Simulation summary

| Formula | Symmetry | Theory | Result |
|---|---|---|---|
| trigonal Cm2CBr2 | #164 | r2SCAN+rVV10 | net magnetisation 14 μB per formula unit; magnetisation μ0M 1.31 T; spin polarization at the Fermi level 100 % |
| cubic Fr2LiCmI6 | #225 | r2SCAN+rVV10 | net magnetisation 0.00 μB per formula unit |
| orthorhombic SrGa3CmO7 | #35 | r2SCAN meta-GGA | net magnetisation 0.00 μB per formula unit |
| monoclinic CmCO | #12 | r2SCAN meta-GGA | net magnetisation 0.00 μB per formula unit |